First-principles data

HfB2 (P6/mmm), Li migration by the vacancy mechanism, on Hf's site, paired with a vacancy of Hf, rich limits set by the pure elements or spontaneous vacancies, ignoring other compounds | optB86b-vdW on r²SCAN geometries (remark: the same calculation in r2SCAN missed its lab check; may not be converged with the cell's size; diffusion in real samples may be far faster) | Hf-rich activation energy for diffusion via equilibrium vacancies 10.14 eV | B-rich activation energy for diffusion via equilibrium vacancies 7.02 eV
amorphous ternary oxide containing indium and gallium in a mole ratio of 1 to 2, O atom (bonded to 1 In and 2 Ga; 3.55 Å from the defect) at interstitial H (charge -1; as H on metal; nearest metals Ga at 1.5 Å, Ga at 2.5 Å, Ga at 3.0 Å, Ga at 3.1 Å and Ga at 3.3 Å) | r2SCAN (remark: such values missed their lab check; a learned potential made the glass; usually not the lowest form at this charge) | nuclear quadrupole coupling constant C_Q of ¹⁷O 5.68 MHz | EFG asymmetry parameter η 0.49
ferroelectric Pca2_1 Hf0.5Zr0.5O2(001) film sandwiched between Zr(0001) electrodes under short-circuit conditions, t_FE = 8 cation layers, ordered cations, hcp-Zr strained to the FE lattice, abrupt monodomain model, P vs. cubic fluorite | RPBE on r²SCAN+rVV10 geometries (remark: the same calculation in r2SCAN+rVV10 missed its lab check; the electrode is strained by up to 6.6%; an electrode reconstructed; includes any change in the interface's bonding) | electron barrier with polarization pointing away from the electrode minus that with it pointing toward the electrode -0.58 eV
AlH(CH3)2 on Al/Sc-terminated Al3Sc(111) with 5.2 preadsorbed I atoms/nm², periodic surface cell of 1.16 square nanometres | rev-vdW-DF2 (remark: this method missed its lab check on clean surfaces; an adsorbed state may be short-lived) | energy of adsorption (negative = exothermic) -1.17 eV